DFT results

gas-phase reaction SiH3(OSiH3) → SiH2(OSiH3) + H
functional: a collision-limit estimate on ωB97M(2)//PBE0-D3(BJ)
remark: not checked against measurements
maximum possible log10 k∞ at 200 °C, k∞ in s⁻¹: -25.7
maximum possible log10 k∞ at 300 °C, k∞ in s⁻¹: -18.2
maximum possible log10 k∞ at 400 °C, k∞ in s⁻¹: -12.9

TaGe2 (P6_222, #180), r2SCAN structure
functional: HSE06 + Boltzmann transport with a constant mean free path
remark: not checked against measurements
transverse orbital magnetoresistance ratio averaged over three axes for field times mean free path of 100 T nm: 1.4 %
transverse orbital magnetoresistance ratio averaged over three axes for field times mean free path of 1000 T nm: 40 %
three-axis-averaged longitudinal orbital magnetoresistance at Bλ = 100 T·nm: 0.58 %
three-axis-averaged longitudinal orbital magnetoresistance at Bλ = 1000 T·nm: 14 %

wurtzite AlN with Ca on 16.7% of the cation sites and Hf on 16.7% of the cation sites, stress-free, one quasi-random Al32Ca8Hf8N48 cell
functional: DFT-r2SCAN
remark: the same calculation in r2SCAN+rVV10 missed its lab check
high-frequency dielectric constant perpendicular to the c axis: 4.92
ε∞ (E ∥ c): 5.09

2H-MoS2, interstitial tantalum
functional: r2SCAN+rVV10
remark: the spin is unsure; a lower state may be missing
no. of unpaired electrons for defect charge +3: 2
no. of unpaired electrons for defect charge +2: 3
no. of unpaired electrons for defect charge 0: 1
Ta site-projected magnetic moment inside the PAW augmentation sphere, defect charge +3: 1.12 Bohr magnetons
Ta site-projected magnetic moment inside the PAW augmentation sphere, defect charge +2: 1.53 Bohr magnetons

Cl⁺ fragment ion production via e⁻ + GaCl(NH2)2 → Ga(NH2)2 + Cl⁺ + 2e⁻ in the gas phase
functional: PBE0-D3(BJ)//ωB97X-D3(BJ)
remark: not checked against measurements
thermochemical onset at 0 K: 17.48 eV

an O vacancy with 2 N in place of 2 O beside it near the interface of amorphous Al2O3 on amorphous InGaZnO4, 2.0 Å into the amorphous Al2O3 from interface 1
functional: TASK
remark: one site in one model; a metastable level in HSE06; the glass itself may hold the carrier; includes a wider rearrangement of the stack; the same calculation in HSE06 missed its lab check
trap energy E_T − E_V for the +3/+2 transition, with respect to the a-InGaZnO4 valence band: 0.75 eV
trap energy E_T − E_V for the +2/+1 transition, with respect to the a-InGaZnO4 valence band: 0.51 eV

LaRhGe3 (I4mm, #107), r2SCAN structure
functional: r2SCAN+SOC + Boltzmann transport with a constant mean free path
remark: the same calculation in r2SCAN missed its lab check
apparent charge-carrier density from the modulus of the mean Hall constant at 295 K: 3.45 ×10²² cm⁻³
Hall mobility per nm of mean free path at 295 K: 0.912 cm2/V·s

EI fragmentation RhF(OH) + e⁻ → [OH]⁺ + RhF + 2e⁻ (gas phase)
functional: ωB97M-V//ωB97X-D3(BJ)
remark: not checked against measurements
thermochemical onset at 0 K: 16.27 eV

the gas-phase protolysis Rh(CH2CHCH2)3 + (CH3)2NNH2 → Rh(CH3N(CH3)NH)(CH2CHCH2)2 + CH3CHCH2
functional: PW6B95-D3(BJ)//ωB97X-D3(BJ)
remark: the same calculation in ωB97M-V missed its lab check on activation energies
enthalpy of activation at 298 K (singlet pathway, from separated reactants): 71.6 kJ/mol

MgO (Fm-3m, #225), interstitial nickel, neutral, 1e20 defects/cm³
functional: r2SCAN + T-matrix and Boltzmann transport
remark: this method missed its lab check; rough, as an atom is too loosely held to be harmonic
κ_L reduction at 300 K: 42 %
defect-induced thermal resistivity at 300 K: 13 m K/kW

EI fragmentation ReO(OH) + e⁻ → [OH]⁺ + ReO + 2e⁻ (gas phase)
functional: ωB97M-V//ωB97X-D3(BJ)
remark: not checked against measurements; a ground state's spin is unsure; lacks the spin-orbit correction
thermochemical onset at 0 K: 18.03 eV

the gas-phase abstraction Al(C2H5)3 + CH3 → Al(CH3CH)(C2H5)2 + CH4
functional: r2SCAN-D4//ωB97X-D3(BJ)
remark: the same calculation in ωB97M-V missed its lab check on activation energies
H(TS) − H(separated reactants) at 298 K on the doublet (S = 1/2) surface: 19.5 kJ/mol

monoclinic HfO2, fluorine substitutional on oxygen, charge 0, spin 1/2, on the O site with 3 Hf at a mean 2.08 Å, about C1 symmetry, nucleus: Hf with 7 O at 2.07 to 2.25 Å, 3.2 Å from the atom with the most spin
functional: PBEsol on HSE06 geometries
local spin population from Voronoi analysis: 0.135 electrons

amorphous In-Zn mixed oxide with a molar In-to-Zn ratio of 1:5, Zn atom (bonded to 4 O; 3.79 Å from the defect) at interstitial H (charge -1; as a hydroxyl; nearest metals Zn at 2.3 Å, Zn at 2.3 Å, In at 2.5 Å, Zn at 2.6 Å and Zn at 2.6 Å)
functional: DFT-r2SCAN
remark: not checked against measurements; a learned potential made the glass; it may ionize in a larger cell; metals trap two of the electrons, and in HSE06 such forms are almost never as stable as charge +1; includes a lasting rearrangement of the glass; without the cell's charged background, about 0.2 eV higher per unit of positive charge; with the core hole its sign may differ
Zn 1s binding energy shift in the initial-state approximation, relative to the Zn mean in the pristine film: -0.32 eV
change in the atom's initial-state Zn 1s binding energy on introducing the defect: -0.05 eV

amorphous Si3N4 with 4.3 NH2 and 4.3 NH per nm², F atom (bonded to Si of the surface; F-surface Si 1.61 Å) of reacted XeF2 (split into Xe (with no bond to the surface) and 2 × F (on Si)), coverage 0.86 per nm²
functional: PBEsol ΔSCF on r2SCAN+rVV10 geometries
remark: not checked against measurements; one small patch, and a learned potential made the glass; the surface is metastable, as it has a lower form; other products may be lower
F 1s binding energy shift relative to F bonded to Xe in gas-phase XeF2: -1.16 eV

gas-phase reaction AlEt3(SMe2) → AlEt3 + Me2S
functional: r2SCAN-D4//PBE0-D3(BJ)
remark: this method missed its lab check
bond strength as the dissociation enthalpy at T = 298 K: 76.7 kJ/mol

CHNH2 on Al/Sc-terminated Al3Sc(111)
functional: rev-vdW-DF2
adsorbate net charge from Bader charge analysis: -1.34 e
adsorption-induced work function shift Δφ for a surface area of 1.16 nm² per adsorbate: -0.57 eV
highest-frequency harmonic mode of the adsorbate: 3427 cm⁻¹

the Σ3 (112)[1-10] symmetric tilt grain boundary (coherent twin) in bcc V
functional: LDA + Landauer transport
remark: the same calculation in r2SCAN missed its lab check; its magnetic state is unsure; may not be converged
AR_↑: 0.563 fΩ m²
spin-down resistance-area product: 0.562 fΩ m²

rs-Al0.75Sc0.25N with 4.17 cation% B, stress-free, one quasi-random Al34Sc12B2N48 cell
functional: r2SCAN+rVV10
volume/cation: 18.20 Å³

amorphous In-Ga-Zn oxide (In:Ga:Zn = 2:1:1), O atom (bonded to 2 In and 2 Zn; 2.80 Å from the defect) at an O vacancy (charge +2; the missing O was bonded to 2 In and 1 Ga; nearest metals In at 2.2 Å, Ga at 2.7 Å, Zn at 2.7 Å, In at 2.7 Å and Zn at 3.0 Å)
functional: LAK on r2SCAN geometries
remark: such values missed their lab check; a learned potential made the glass
nuclear quadrupole coupling constant C_Q of ¹⁷O: -2.59 MHz

substrate-free ZrO2 film 6 cation layers thick, cut parallel to the (101) plane of the tetragonal P42/nmc crystal, indexed on a 3.6 × 3.6 × 5.2 Å cell, bare, doped with 1 Ge for Zr per 45 Å² cell, dopants in the second cation layer
functional: r2SCAN+rVV10
remark: not checked against measurements
Ge dopant formation energy with rutile GeO2 as source and monoclinic ZrO2 as sink: 0.219 eV per Ge
change in vacuum-level offset upon doping (face nearer the dopants minus far face): -0.22 eV

ferroelectric orthorhombic ZrO2, yttrium substitutional on zirconium
functional: DFT-r2SCAN
Bader charge on Y for defect charge state q = +1: 2.23 e
Bader charge on Y for defect charge state q = -1: 2.25 e

OH adsorbed on hydroxylated α-Al2O3(0001), with 15.3 bridging OH per nm², coverage 0.73 per nm², intact
functional: r2SCAN+rVV10
remark: at best metastable, as a reacted form is lower in r2SCAN+rVV10
Q_Bader(adsorbate), net: -0.07 e
E_vac(after adsorption) − E_vac(before adsorption): 0.34 eV
magnitude of the net Hirshfeld spin moment on the adsorbate: 0.92 Bohr magnetons

the gas-phase dissociation GeH2(vinyl) → GeH2 + C2H3
functional: ωB97M-V//ωB97X-D3(BJ)
remark: not checked against measurements
0 K bond dissociation energy: 2.49 eV